Computed values

Ca16Al24Cr3TeO64 (I-4) was studied in DFT (r2SCAN), where its formation enthalpy equals -3.09 eV per atom.
B1 Cr1 Ni1 (Pnma) (spin-paired calculation) was studied in DFT (r2SCAN), where its formation enthalpy equals -0.20 eV per atom.
Br8 K2 Sr3 (C2) was studied in DFT (r2SCAN), where its formation enthalpy equals -2.27 eV per atom.
Bi1 La1 O1 Se2 (P4/nmm) was studied in r²SCAN+D4, where its formation enthalpy equals -1.94 eV per atom.
FeCo6Al5 (P4/mmm) was studied in DFT (r2SCAN), where its formation enthalpy equals -0.48 eV per atom.
Within DFT (r2SCAN), Ge1 Pt3 (I4/mcm) is found to have a formation enthalpy of -0.31 eV per atom.
wurtzite-derived Zn2SbN3 (Cmc21) was studied in hybrid DFT (HSE06), where its formation enthalpy equals 0.12 eV per atom.
Al1 In1 N2 (I-42d) was studied in r²SCAN+rVV10, where its formation enthalpy equals -0.88 eV per atom.
Co4 Ge1 Mn3 (P4/mmm) was studied in DFT (r2SCAN), where its formation enthalpy equals -0.20 eV per atom.
Within r²SCAN+U, Ba2 O9 V3 (Cc) is found to have a formation enthalpy of -2.86 eV per atom.
Within DFT-LDA, L12 PrSn₃ is found to have a formation enthalpy of -0.56 eV per atom. Experiment gives it a formation enthalpy of -55.94 kcal/mol (AuCu3 type, 298 K, DTA).
Na1 O7 P2 Rb1 Zn1 (P2₁/c) was studied in DFT (r2SCAN), where its formation enthalpy equals -2.37 eV per atom.
C1 Sc5 (R-3m) was studied in r²SCAN+rVV10, where its formation enthalpy equals -0.26 eV per atom.
Within DFT (r2SCAN), Cu1 Ga2 Ir1 (Cmme) is found to have a formation enthalpy of -0.37 eV per atom.
Within r²SCAN+U, Co7 Cu1 O48 Sr16 Te8 (P-1) is found to have a formation enthalpy of -2.23 eV per atom.
Within r²SCAN+rVV10, Ag1 Al3 Na2 P6 S18 (C2) is found to have a formation enthalpy of -0.68 eV per atom.
Ag16Cd7MnSi8O32 (P1) was studied in DFT (r2SCAN), where its formation enthalpy equals -1.50 eV per atom.
Within DFT (r2SCAN), sodium rhodanide (Pnma) is found to have a formation enthalpy of -0.45 eV per atom. When it is measured, the formation enthalpy is -170.5 kJ/mol (298 K).
Within r²SCAN+rVV10, RaSr3Ti4O12 (Im-3m) is found to have a formation enthalpy of -3.47 eV per atom.
Within r²SCAN+rVV10, AgHg2GaTe4 (I-42m) is found to have a formation enthalpy of -0.23 eV per atom.
Within DFT (r2SCAN), Ir1 Pr1 Sb1 (Pnma) is found to have a formation enthalpy of -0.95 eV per atom.
3R-copper gallium oxide was studied in hybrid DFT (HSE06), where its formation enthalpy equals -1.43 eV per atom.
cubic germanium monotelluride was studied in r²SCAN+rVV10, where its formation enthalpy equals -0.02 eV per atom. When GeTe (R3m) is measured, the formation enthalpy is -33.5 kJ/mol.
Cs1 Dy1 S2 (P6₃/mmc) was studied in r²SCAN+rVV10, where its formation enthalpy equals -2.18 eV per atom.